Pd4P (I41/a) by r²SCAN -> elastic tensor component C11 232 GPa, elastic tensor component C12 111 GPa, elastic tensor component C13 140 GPa, elastic tensor component C33 242 GPa, elastic tensor component C44 42.8 GPa, elastic tensor component C66 21.7 GPa
monoclinic Ca5YTe6 (C2/m, no. 12) by r2SCAN+rVV10 -> B0 46 GPa
cubic NaBaFeAmO6 (F-43m, no. 216) by r2SCAN+U -> Bader partial charge averaged over Na sites 0.91 e, Bader partial charge averaged over Ba sites 1.60 e, Bader partial charge averaged over Fe sites 1.96 e, Bader partial charge averaged over Am sites 2.46 e, Bader partial charge averaged over O sites -1.15 e
TlIn2NpCl6 (C2/m) by HSE06 -> calculated band gap 2.88 eV
tetragonal Y2Ir4SnGe3 (P-4m2, no. 115) by r²SCAN -> resistivity–mean free path product along the worst axis 35.1 ×10⁻¹⁶ Ω m²
orthorhombic Ca2Au3Ga (Pmm2, no. 25) by r²SCAN -> elastic tensor component C44 14.1 GPa, elastic tensor component C55 22.5 GPa, elastic tensor component C66 23.7 GPa
monoclinic K3IrCl6 (P21/c, no. 14) by r2SCAN+rVV10 shifted to the HSE06 gap -> refractive index approximately perpendicular to (001) at a wavelength of 589 nm 1.81, RI at 589 nm (along b) 1.81, 589 nm refractive index along an indicatrix axis inclined at 4° to a 1.82
tetragonal TaIr2 (I41/amd, no. 141) by r²SCAN -> volume per atom 15.2 A^3/atom
tetragonal Rb2BrF (P4/nmm, no. 129) by HSE06 -> calculated band gap 5.57 eV
CoRh3Pt (Cmcm) by r²SCAN -> closest Co–Rh contact distance 2.57 Å, closest Rh–Pt contact distance 2.70 Å
monoclinic Cs2LaPuSe4 (P2/m, no. 10) by r2SCAN+rVV10 -> site-resolved magnetic moment (Pu) 4.84 Bohr magnetons
orthorhombic LaRu (Pnma, no. 62) by r²SCAN -> ε1 at 633 nm 1.6, imaginary permittivity ε″ at 633 nm 25
BaZrO3 (R-3c) by r2SCAN shifted to the HSE06 gap -> refractive index extrapolated to infinite wavelength 2.04, high-frequency dielectric constant ε∞ 4.16, n at 589 nm 2.08, Abbe number 36, photon energy at which the direct absorption coefficient reaches 1 μm⁻¹ 4.96 eV, calculated optical absorption onset relative to Eg 0.26 eV [observed: BaZrO3 (Pm-3m): electronic permittivity = 4]
monoclinic NaFeCmWO6 (P21, no. 4) by r2SCAN+U -> E_f -2.51 eV per atom
monoclinic TcBr3Cl (Cc, no. 9) by r2SCAN+rVV10 shifted to the HSE06 gap -> calculated optical absorption onset relative to Eg 0.05 eV, photon energy at which the direct absorption coefficient reaches 10 μm⁻¹ 2.66 eV, direct optical absorption coefficient α at λ = 589 nm 0.00 per μm, theoretical maximum power conversion efficiency of a 0.5 μm thick solar cell from direct absorption 13.5 %
tetragonal YNiGa3Ge (I4mm, no. 107) by r²SCAN -> ε1 at 633 nm 1.5, imaginary permittivity ε″ at 633 nm 32